DFT results

| formula | system | functional | remark | result |
|---|---|---|---|---|
| clean AlN(10-10) slab | Si atom (bonded to 3 Cl and Si; one of 2 alike) of intact adsorbed Si2Cl6, coverage 1.08 per nm² | r2SCAN ΔSCF on r2SCAN+rVV10 geometries | not checked against measurements; at best metastable, as a reacted form is lower | Si 2p3/2 chemical shift in the initial-state approximation, referenced to silicon bonded to 3 Cl and one Si in the free Si2Cl6 molecule 0.97 eV |
| bare Cu(111) | Si atom (bonded to 4 O) of intact adsorbed Si(OMe)4, coverage 1.14 per nm² | r2SCAN ΔSCF on r2SCAN+rVV10 geometries | not checked against measurements | initial-state part of the Si 2p3/2 shift (relative to Si bonded to 4 O in gaseous Si(OMe)4, after adding the adsorbate-free surface's work function) 1.81 eV |